formula  system  theory  remark  result
amorphous multicomponent oxide with In, Ga and Zn cations in a mole ratio of 5:1:3  Zn atom (bonded to 5 O; to 4 O without the defect; 3.66 Å from the defect) at an O vacancy with one H 3.7 Å away (charge +1; as H on metal; the missing O was bonded to 3 In and 1 Zn; the metals nearest to the vacant site are Zn at 1.6 Å, In at 2.1 Å, In at 2.6 Å, Zn at 3.0 Å and In at 3.0 Å)  HSE06 on r2SCAN geometries  such values missed their lab check; a learned potential made the glass  QCC C_Q for Zn-67 35.2 MHz
MoBr4 adsorbed on the Mo(110) surface precovered with 10.7 × 10^14 H atoms/cm²  1.12 nm² cell  optB88-vdW//rev-vdW-DF2  the same calculation in rev-vdW-DF2 missed its lab check on clean surfaces; it may split as it lands; an adsorbed state may be short-lived  ΔE_ads relative to the clean surface (positive = weaker adsorption) 1.39 eV
interstitial O in amorphous InGaZnO4  at a site where it rests at charge 0 as a peroxide ion, with O bonded to Ga at 1.87 Å, Zn at 2.24 Å, and O bonded to Zn at 2.02 Å, Zn at 2.17 Å, In at 2.31 Å, Fermi level at the conduction band minimum, against ½O2  HSE06 hybrid DFT  a learned potential made the glass; not checked against measurements, and a related check on crystals missed; a single hole may be bound too weakly; one site in one model  defect formation energy, q = -1 0.39 eV
adsorbed HF on Al/Ru-terminated RuAl(110)  -  RPBE//rev-vdW-DF2  the same calculation in rev-vdW-DF2 missed its lab check  E_ads (negative if bound) -0.05 eV
fluorinated alpha-Al2O3 (0001) bearing 5.1 on-top F/nm² and 5.1 bridge-bonded F/nm²  recoil ejection of F from the surface, kick along the outward normal to the F atom, which has 3 F-Al bonds to the surface and lies 2.33 Å below the highest atom, 1.37 nm² cell at 0 K, one trajectory after a recoil of 14.99 eV  r2SCAN molecular dynamics  -  site-projected magnetic moment of the F (atomic spheres) at 4.41 fs 0.00 Bohr magnetons; site-projected magnetic moment of the F (atomic spheres) at 9.07 fs 0.00 Bohr magnetons; site-projected magnetic moment of the F (atomic spheres) at 13.39 fs 0.00 Bohr magnetons; site-projected magnetic moment of the F (atomic spheres) at 19.45 fs 0.00 Bohr magnetons; site-projected magnetic moment of the F (atomic spheres) at 26.44 fs 0.00 Bohr magnetons; site-projected magnetic moment of the F (atomic spheres) at 35.99 fs 0.36 Bohr magnetons
wet-etch step in which aqueous HF2⁻ and NH4⁺ together break the Si-Ge bond of the SiGe model SiH(OH)2-GeH3  3 further explicit waters, etchant at 1 mol/L, its parts already together, associative path  ωB97M-V/SMD//B3LYP-D4  this method missed its lab check; in ωB97M-V/SMD it lies below a neighboring minimum, so is no barrier from that side  TS3 free energy referenced to the free reactants (H transfer, 25 °C) 20.3 kJ/mol
vacancy on the Si site near the interface of SiO2 and relaxed Si0.75Ge0.25 (001)  1.2 Å into the Si0.75Ge0.25 from interface 1, at a site bonded to 1 Ge + 1 O + 2 Si, Fermi level at the VBM of Si0.75Ge0.25, against Si  HSE06 hybrid DFT  one site in one model; includes a wider rearrangement of the stack; not checked against measurements  formation energy (q = +2) 4.00 eV
8-formula-unit perovskite SrZrO3 supercell with 1 Bi_Sr and 1 K_Sr  lowest arrangement found, stress-free, space group Pm, pseudocubic axes a ≤ b ≤ c  DFT-LDA  not checked against measurements; functionals give different space groups; includes local shifts around the defects  average polar displacement of Zr along a 0.000 Å; average polar displacement of Zr along b 0.007 Å; site-averaged Zr polar displacement δc 0.023 Å
Ru(0001)-(1×1)-H with H in all fcc hollows  N atom (in C16H40N4Ta, which has no bond to the surface; bonded to C and Ta) of reacted Ta(NtBu)(NEt2)3 (turned into C16H40N4Ta (with H from the slab, with no bond to the surface)), coverage 0.63 per nm²  PBEsol ΔSCF on r2SCAN+rVV10 geometries  its lab check passed, but had no case like this; other products may be lower; the hole is probably overscreened in this small cell; a charge-transfer final state, so the main line may lie higher  EB(N 1s) (EF = 0, calibrated to one experimental line) 398.08 eV
crystalline Si3Ge (P-4m2) with 3.8×10²⁰ cm⁻³ of Pb impurities at 1.04% Si-site occupancy  ordered alloy, periodic array of neutral dopants, site beside 2 Si and 2 Ge, at the undoped r2SCAN lattice, site symmetry mm2, no spin-orbit coupling  LAK on r2SCAN geometries  not checked against measurements; another form is close in energy, and other methods may prefer it  energy shift of the top of the valence band on doping, with the cores of the host atoms lined up 0.047 eV; fraction of spectral weight preserved at the valence band edge 95 %; Pb character of the VBM 3.4 %; change in CBM energy due to doping, with the host atom cores as reference 0.002 eV; conduction-band-edge spectral weight after doping 99 %; atom-projected weight of Pb at the conduction band edge EC 0.5 %
reaction Ir(EtCp)(cod)* → Ir(cyclo[C(CHCH3)CHCHCHCH])(cod)* + H* on Ir(211)  cod: 1,5-cyclooctadiene  rev-vdW-DF2  this method puts whole depositions too far uphill; an adsorbate's ring lies on the surface, and has nearly left its metal  reaction energy relative to isolated adsorbed species, without coadsorbate interactions -1.11 eV
HfAl2O5 glass  one Kr atom, at one cell's lowest site, centred 2.19 Å from the nearest atom of the undisturbed glass, closest contact Kr to O 2.75 Å  r2SCAN+rVV10  not checked against measurements; a learned potential made the glass  binding energy of the dissolved species in the host (free gas as zero, negative if bound) 1.62 eV; zero-point energy (ZPE) contribution to the energy of solution 0.02 eV
an extra B atom in amorphous ZrB2  relaxed from the largest voids, mean over sites  PBEsol on r2SCAN geometries  the same calculation in r2SCAN missed its lab check; a learned potential made the glass; single hops understate the barrier to diffusion  minimum single-hop barrier 1.28 eV; solution energy at the easiest hop's saddle against bulk B 0.74 eV
Ti on a Hf site at the (011) twin boundary of monoclinic HfO2  substituting for Hf 3.0 Å from the boundary plane, charge 0, one solute atom per 1.13 nm²  r2SCAN meta-GGA  not checked against measurements  impurity segregation energy with respect to a substitutional lattice site in bulk HfO2 (negative if bound) -0.10 eV
V_Si near the interface of HfO2/SiO2 on Si(110)  2.8 Å into the Si from interface 1, the upper (110) face of Si against SiO2, at a site bonded to 4 Si  HSE06 hybrid DFT  one site in one model; this method missed its lab check  U_eff = E(q+1) + E(q−1) − 2E(q) at q = -1 -0.25 eV
C-type Y2O3  Al–O defect pair (Al_{Y}–O_{i}), charge -2, on the Y site with 6 O at 2.25 to 2.33 Å, atom: O with 1 Al at 1.75 Å and 3 Y at 2.21 to 2.22 Å, part of the defect  r2SCAN meta-GGA  -  O Bader charge q (ground state) -1.50 e; shift in the QTAIM atomic charge of O from its value in the defect-free crystal -0.03 e